DFT results

Calculations on Ta dopant at the coincidence-site-lattice interface between Ru(0001) and two stacked graphene sheets (one solute atom per 0.82 nm², matched at 13:16 surface cells, rotated by 13.9°, graphene strained by -1% and -1%) with RPBE+D4 (remark: the same calculation in r2SCAN missed its lab check; an idealized interface, with no sites tried inside the graphene; its dispersion energy is unsure; its electronic state is unsure) yield a Rice-Wang strengthening energy η per solute atom (η < 0 for embrittlement, solute on the graphene side after separation) of 7.36 eV.